Calculated properties

At the DFT-r2SCAN level, Ca8CuIn2 in C2/m shows a calculated band gap of 0.00 eV.